Calculated properties

Q: What does PET-OMat-S (machine-learned potential) give for Co₄Ni(110) in I4/m (11.6 Å slab)?
A: The γ_surf is 2.71 J m⁻².

Q: What does DFT (PBEsol) give for Co₃Zn(112̄0) in R3̄m (5.0 Å slab)?
A: The γ_surf is 2.33 J m⁻².